Calculated properties

DD-PBE0 on HSE06 geometries run on α-Al₂O₃, rhodium substitutional on aluminum, charge -3, spin 1/2, about C1 symmetry (remark: this charge is never the stable one) finished: sum of Al atomic spin populations = -0.01 electrons, sum of O atomic spin populations = 0.15 electrons, sum of Rh atomic spin populations = 0.86 electrons
HSE06 run on wurtzite AlN (P63mc), Mn on Al's site, charge -1, spin 5/2, about C3v symmetry finished: sum of Al atomic spin populations = 0.13 electrons, sum of Mn atomic spin populations = 4.53 electrons, sum of N atomic spin populations = 0.34 electrons